3C-silicon carbide, point defect Bi_Si, charge state +1, free-carrier scattering neglected, defect concentration 1 × 10²⁰ cm⁻³
functional: r²SCAN + T-matrix and Boltzmann transport
remark: this method missed its lab check on dopants that give free carriers; the defect's scattering is probably a little low
κ_lat(200 K): 202 W m-1 K-1
κ_lat(400 K): 145 W m-1 K-1
κ_lat(600 K): 110 W m-1 K-1